Calculated properties

DFT-PBEsol run on CrTi2ZrN4 (space group P4/mmm), niobium incorporated on the zirconium sublattice (Nb_{Zr}), on 1 of 4 sublattice sites finished: density of states within about 0.4 eV of the Fermi energy = 0.424 states/eV per atom, spin polarisation in the vicinity of the Fermi level = 6.10 %, largest local magnetic moment (spin contribution) = 2.255 Bohr magnetons
DFT-r2SCAN run on wurtzite indium(III) arsenide finished: cell length a = 4.309 angstrom, unit-cell edge length c = 7.084 angstrom [expt.: a = 4.274 Å (wurtzite)]
DFT-PBEsol run on Y4Sb3Bi (space group Pm-3m) finished: formation energy from the elements = -1.15 eV/atom
DFT-HSE06 run on SrPtH4 (space group Immm), (001) surface, 7.0 Å film finished: calculated smallest valence-to-conduction band gap at the same k-point = 3.064 eV
DFT-HSE06 run on W2RhCo (space group I4/mmm), titanium incorporated on the tungsten sublattice (Ti_{W}), on 1 of 16 sublattice sites finished: density of states within about 0.4 eV of the Fermi energy = 0.442 states/eV per atom
AM05 run on Ga4AlP5 (space group R3m), (11-20) surface, 3.8 Å film finished: valence band maximum below the vacuum level = 5.56 eV
PBEsol+DMFT run on CrRu2 (space group P6_3/mmc), (10-10)-oriented surface, 7.1 Å thin film finished: largest long-lived d-shell local moment in the paramagnetic state = 2.453 Bohr magnetons, largest instantaneous d-shell magnetic moment = 3.113 Bohr magnetons
DFT (LDA) run on pentaniobium trisilicide (space group Fmmm) finished: density of states within about 0.4 eV of the Fermi energy = 0.436 states/eV per atom
DFT-r2SCAN run on MgSnPb3Se5 (space group Cm) finished: m_h* (harmonic average over directions) = 0.186 m_0, excess enthalpy over a mechanical mixture of C2/m MgPb4Se5 and C2/m MgSn4Se5 = -1.116 meV/atom
SevenNet-0 (machine-learned potential) run on Sr4HfTi3O11 (space group Pm) finished: excess enthalpy over a mechanical mixture of Pmm2 Sr4Ti4O11 and Pmm2 Sr4Hf4O11 = -8.427 meV/atom
DFT-r2SCAN run on Sm2Ti2O5S2 (space group I4/mmm) finished: density of states within about 0.4 eV of the Fermi energy = 0.443 states/eV per atom, spin polarisation in the vicinity of the Fermi level = 97.01 %, largest local magnetic moment (spin contribution) = 5.038 Bohr magnetons
DFT (LDA) run on Ba4GeP (space group P4/mmm), carbon incorporated on the phosphorus sublattice (C_{P}), on 1 of 4 sublattice sites finished: density of states within about 0.4 eV of the Fermi energy = 0.636 states/eV per atom
r2SCAN+rVV10 run on NiSeS (space group P2_13), palladium incorporated on the nickel sublattice (Pd_{Ni}), on 1 of 8 sublattice sites finished: energy of substitution = 0.18 eV
DFT-HSE06 run on Nb6Mo5Al (space group C2/m), scandium incorporated on the niobium sublattice (Sc_{Nb}) (next to 2 Al, 6 Mo and 6 Nb), on 1 of 12 sublattice sites finished: density of states within about 0.4 eV of the Fermi energy = 0.569 states/eV per atom
PET-OMAD-S (machine-learned potential) run on La3LuTe2SeS (space group Pm) finished: formation energy from the elements = -1.63 eV/atom
DFT-r2SCAN run on Ca2CoTeO6 (space group P21/c), (010) surface, 8.4 Å film finished: surface energy γ = 1.21 J m-2
DD-RSH-CAM run on CuGaW2O8 (space group C2/c) finished: calculated largest gap near E_F = 2.562 eV, calculated highest occupied to lowest unoccupied eigenvalue gap = 2.562 eV
DFT-r2SCAN run on Hf4S4Te3Se, atomically thin sheet finished: EA = 4.83 eV
r2SCAN+rVV10 run on Ga4NPAs2 (space group I-42m), Al substituting for Ga, 1 in 16 finished: energy of substitution = -0.72 eV
DFT-HSE06 run on Al2BP2As (space group P3m1) finished: calculated largest gap near E_F = 1.360 eV, calculated highest occupied to lowest unoccupied eigenvalue gap = 1.360 eV
r2SCANh run on Ga4TeSe2S (space group Pm) finished: calculated energy band gap = 1.71 eV
DFT-PBEsol run on Fe2Co2Al (space group R-3m) finished: cell length a = 3.953 angstrom, unit-cell edge length c = 12.34 angstrom, ρ = 7.653 g/cm³, nearest-neighbor distance averaged over all atoms = 2.410 angstrom, minimum distance between any two atoms = 2.404 angstrom
MACE-MPA-0 (machine-learned potential) run on Ni2CuTeS5 (space group Cm) (remark: doubtful: it includes the strain energy of another functional's geometry) finished: excess enthalpy over a mechanical mixture of C2/m Ni2CuTe6 and C2/m Ni2CuS6 = 48.45 meV/atom
TM run on Zr2NbCN2 (space group I4/mmm), (110)-oriented surface, 9.0 Å thin film (remark: doubtful: it includes the strain energy of another functional's geometry) finished: surface energy γ = 1.81 J m-2